We ran harmonic transition-state theory on rev-vdW-DF2 on the reaction Ni(cyclo[C(CHCH3)CHCHCHCH])* → Ni* + cyclo[C(CHCH3)CHCHCHCH]* on Ni-terminated δ-Ni2Si(100) (axes b < a < c) precovered with 15.3 Si per nm² (slab cell with a surface area of 1.05 nm²) (remark: this method missed its lab check on clean surfaces' barriers; the saddle has no imaginary mode on a rigid slab; DFT didn't follow the whole path; the saddle is mainly another motion than the bond's breaking) and found that its decadic logarithm of the forward rate coefficient in s⁻¹ at 200 °C is 4.4, its decadic logarithm of the forward rate coefficient in s⁻¹ at 300 °C is 5.8, its decadic logarithm of the forward rate coefficient in s⁻¹ at 400 °C is 6.9 and its log10 k_b (s⁻¹ per site, unit coverages) at 300 °C is 5.6.
When a C atom (bonded to 3 H and N; C-N 1.46 Å; one of 5 alike) of intact adsorbed SiH(NMe2)3 on bare C54-TiSi2(001) (coverage 0.64 per nm²) is calculated with r²SCAN+rVV10 (remark: the thin slab distorts; the surface is metastable, as it has a lower form), the d_min(C–H) is 1.09 Å, the C-H bond length (max) is 1.10 Å and the vertical offset Δz from the highest non-H atom of the pre-adsorption surface is 3.7 Å.
When Re on Al's site in α-Al2O3 (space group R-3c) (charge +1, spin 3/2, about C3 symmetry, nucleus: Re with 6 O at 1.98 to 2.02 Å, part of the defect and with the most spin) is calculated with PBEsol on HSE06 geometries, the integrated spin magnetization in the atom's Voronoi volume is 2.121 electrons.
We ran r²SCAN on r²SCAN+rVV10 geometries on a surface O atom (bonded to 3 Ti, and to Hf of the adsorbate; 0.2 Å above the adsorbate-free surface's top heavy atom) beside reacted Hf(NMe2)4 (turned into C8H27HfN4 (with H3 from the slab, on O)) on TiN(111) with a complete O monolayer at the would-be N positions and 1/3 ML of H bound to O (surface concentration Γ = 0.62 nm⁻²) (remark: an idealized termination; other products may be lower; the hole is probably overscreened in this small cell) and found that its atoms-in-molecules (AIM) charge on O with the core vacancy present and its charge counted is -0.85 e.
When the surface step H₂* → 2 H* over Al-terminated Al₃Ta(110) carrying 10.0 C per nm² (slab cell with a surface area of 1.4 nm²) is calculated with rev-vdW-DF2 (remark: this method missed its lab check on clean surfaces' barriers; the surface itself rearranges; counts from the reactant's rearranged layer; may include a further rebuilding of the surface; a lower path may have been missed), the transition-state energy relative to the gas-phase reactant is 0.33 eV.
We ran r²SCAN on HSE06 geometries on a manganese atom occupying a hafnium lattice site in ordered Hf₀.₅Zr₀.₅O₂ (space group No. 7) (polar orthorhombic phase, Hf and Zr in alternate (001) planes, charge -2, spin 5/2, about C1 symmetry, nucleus: O with 2 Zr at 2.11 to 2.19 Å, 1 Mn at 2.17 Å and 1 Hf at 2.18 Å, 2.17 Å from the atom with the most spin) and found that its nuclear quadrupole coupling constant of ¹⁷O is -1.04 MHz and its integrated spin magnetization in the atom's Voronoi volume is 0.042 electrons.
When the elementary step SiH₃Cl* → SiH₃* + Cl* on the Ni/Si-terminated NiSi(111) surface precovered by 1.3 iPr-amd nm⁻² (1.54 nm² cell, iPr-amd: N,N'-diisopropylacetamidinate) is calculated with harmonic transition-state theory on optB88-vdW//rev-vdW-DF2 (remark: the same calculation in rev-vdW-DF2 missed its lab check on clean surfaces' barriers; an adsorbed state may be short-lived; only an estimate, as no saddle converged), the decadic logarithm of the forward rate coefficient in s⁻¹ at 200 °C is 7.8, the decadic logarithm of the forward rate coefficient in s⁻¹ at 300 °C is 8.4 and the decadic logarithm of the forward rate coefficient in s⁻¹ at 400 °C is 8.9.
We ran HSE06 hybrid DFT on a silicon atom occupying a hafnium lattice site next to an oxygen interstitial in ferroelectric orthorhombic hafnium oxide (charge -1, spin 1/2, about C1 symmetry, nucleus: O with 1 Si at 1.76 Å, 1 O at 1.98 Å and 2 Hf at 2.13 to 2.26 Å, part of the defect and with the most spin) (remark: this charge is never the stable one; the electron may be partly the host's own; the sign means little, as η is near 1) and found that its nuclear quadrupole coupling constant of ¹⁷O is -5.67 MHz and its asymmetry of the EFG tensor is 0.93.